Calculated properties

Compound, Space group, System, Theory, Lattice parameter a [angstrom], Lattice constant c [angstrom], Crystal density [g/cc], Average nearest-neighbor distance ⟨dNN⟩ [angstrom], Distance from nitrogen to the closest atom in its first coordination shell [angstrom], Longest N bond length in the first coordination shell [angstrom]
TiCrN2, R-3m, at 4.5 GPa, DFT-PBEsol, 2.966, 13.74, 6.086, 2.050, 2.039, 2.081